Calculated properties

At the GGA-PBEsol level, the (100) surface of ScVSn2 (Pmn21) (4.2 Å film) shows an electronic density of states near the Fermi level (within about 0.2 eV) of 0.967 states/eV per atom, a degree of spin polarisation around EF of 28.30 % and a largest on-site spin moment of 2.223 μ_B.

At the DFT-LDA level, the (110) surface of SrN2 (I4/mmm) (13.6 Å film) shows a surface energy γ of 0.64 J/m2.

At the GGA-PBEsol level, Al2 Ni1 Ru1 (P4/mmm) shows an E_form of -0.69 eV atom⁻¹.

At the GGA-PBEsol level, zinc-blende SnC shows an a-axis lattice constant of 5.034 Å, a theoretical density of 6.806 g cm⁻³, an average nearest-neighbor distance ⟨dNN⟩ of 2.180 Å and a mean separation ⟨d⟩ between tin and its 4 closest neighbors of 2.180 Å.

At the MACE-MPA-0 (machine-learned potential) level, As1 La1 O4 (I41/amd) shows an E_form of -2.56 eV atom⁻¹. In experiments on As1 La1 O4 (P21/c), the formation enthalpy is -1556.9 kJ/mol, or -2.6894 eV/atom (298 K).

According to PET-OMat-S (machine-learned potential), Ni2 P1 (10-10) (P-62m) (10.1 Å thick layer) has a surface energy γ of 1.28 J/m2.

At the LAK level, Mo1 Nb1 Si8 Ti4 W2 (Amm2) (remark: doubtful: it includes the strain energy of another functional's geometry) shows a ΔH_mix relative to Ti2WMoSi4 (Pmm2) and Ti2WNbSi4 (Pmm2) of -0.267 meV per atom.

At the r²SCAN level, Ge2 Ni2 Sr1 (I4/mmm) (remark: doubtful: it includes the strain energy of another functional's geometry) shows an E_form of -0.52 eV atom⁻¹.

According to r²SCAN, skutterudite FeSb3 has an electronic density of states near the Fermi level (within about 0.4 eV) of 0.469 states/eV per atom, a degree of spin polarisation around EF of -81.78 % and a largest on-site spin moment of 1.185 μ_B.

According to PET-MAD-S 1.6 (machine-learned potential), ordered Ga0.5Al0.5Sb (010) (Cm) (11.2 Å thick layer) has a surface energy γ of 0.34 J/m2.

According to GGA-PBE, a (010) film of TaNb (about 14 Å thick ({110} on the underlying cubic axes), with V for the outermost Nb) has a calculated VBM–CBM gap of 0.00 eV.

At the PBE+D3(BJ) level, a 2D slab of ordered InTe0.5Se0.5 (R3m) (thickness of 2 layers) shows an E_vac − E_CBM of 4.67 eV.